Simulation summary

| crystal | symmetry | system | method | computed band gap [eV] | measured |
|---|---|---|---|---|---|
| V3Ir | Fm-3m | (110) surface, 4.2 Å film | PBEsol | 0.00 | bulk V3Ir (A15, Pm-3n): band gap 0 eV (a metal, no gap) |
| Na3ScBr6 | P-31c | - | PBEsol | 3.41 | - |
| NiCuS4 | C2/c | - | HSE06 | 0.00 | - |
| InAl4AsSbP3 | Cm | - | HSE06 | 1.52 | - |
| SrAu3 | R-3m | (11-20) facet, film thickness 4.7 Å | AM05 | 0.00 | - |
| K2HgCl4 | C2/m | - | PBEsol | 2.34 | - |
| Zr2CoGa3 | - | (10-10)-oriented film, approximately 9 Å thick, indexed in the unit cell of the ordered structure | LDA | 0.00 | - |
| Hf2Nb3C2N3 | C2/m | - | HSE06 | 0.00 | - |
| K2In2IBr5 | P1 | - | HISS+SOC | 2.31 | - |
| PbSnS2 | - | (10-10) film, about 8 Å thick ({211} on the underlying cubic axes), with Sr for the outermost Pb | N12-SX | 0.97 | - |
| LaAu2ZnAl2 | P-3m1 | (11-20) facet, film thickness 4.4 Å | HSE06 | 0.00 | - |
| Zn3S2Te | Imm2 | (010) facet, film thickness 11.9 Å | HSE06 | 2.25 | - |